HSE06 gives As_{In} in Ni3Sn-type Ni3In (1 out of 6) (remark: doubtful) a net spin moment of the cell of 9.339 μB.

HSE12 predicts that a (100)-oriented film of Fe1 Ge1 Rh2 (film thickness ~8 Å, plane indexed on the ordered lattice, Mn replacing the outermost Fe atoms) has a calculated band gap of 0.00 eV.

PET-OMAD-S (machine-learned potential) predicts that Mg2 Pb3 S3 Se2 (R3m, #160) has a bulk modulus of 57 GPa.

SevenNet-0 (machine-learned potential) gives Ni3CuAl6 (P3m1) a shear modulus (Hill average) of 38.55 GPa, a Young's modulus (Hill average) of 105.3 GPa, an elastic constant C11 of 179.3 GPa, an elastic constant C12 of 109.1 GPa, an elastic constant C13 of 93.79 GPa and an elastic constant C33 of 225.6 GPa.

TM predicts that a neutral Ag-on-Au antisite (site 2 of 3) in Ba2Au4AgSi3 (P-4m2) (30-atom cell) has a density of states within about 0.4 eV of the Fermi level of 0.417 states/eV per atom.

AM05 gives B substituting for C in CaFeCoC2 (I-4m2) (10% B) a density of states within about 0.4 eV of the Fermi level of 0.413 states/eV per atom.

HSE06 gives Cs2 F4 Pd1 (P4/mmm, #123) a calculated widest gap near the Fermi level of 4.024 eV and a calculated gap between filled and empty levels of 4.024 eV.

LDA predicts that a (010) slab of In1 Ir1 (C2/m, #12) (film thickness 8.9 Å) has a density of states within about 0.2 eV of the Fermi level of 0.749 states/eV per atom.

HSE06 predicts that Al6 Fe1 (Cmcm, #63) has a density of states within about 0.4 eV of the Fermi level of 0.249 states/eV per atom.

r2SCAN predicts that Nb6 O1 (C2/m, #12) has a lattice constant a of 4.895 Å, a lattice constant b of 9.675 Å and a lattice constant c of 4.886 Å.

PBEsol predicts that Pt9 Sc2 Zn1 (P4/mmm, #123) has a density of states within about 0.4 eV of the Fermi level of 0.660 states/eV per atom.

r²SCANh predicts that neutral V_{Br} (site 1 of 6) in Ag3 Br6 Rb1 (P1, #1) (simulation box of 30 atoms) (remark: doubtful) has a net spin moment of the cell of 0.500 μB and a largest spin moment on one atom of 0.131 μB.

SevenNet-l3i5 (machine-learned potential) predicts that Ru_{Ir} in Ir1 Sn1 (P-3m1, #164) (1 out of 18) has a substitution energy of 0.45 eV.

LDA gives a (11-20) slab of Au1 Bi1 Cu1 In1 (P3m1, #156) (film thickness 4.3 Å) a work function of 4.71 eV.

r2SCAN predicts that a (10-10) slab of Bi1 K1 Te2 (R-3m, #166) (film thickness 6.5 Å) has a mean distance to the nearest neighbour of 3.108 Å, a distance between the film's outermost nuclei of 6.296 Å and a shortest distance between two atoms of 2.810 Å.

r2SCAN predicts that neutral Pd_{Hf} in Hf1 Pd1 Si1 (Pnma, #62) (simulation box of 24 atoms) has a calculated gap between filled and empty levels of 0.000 eV.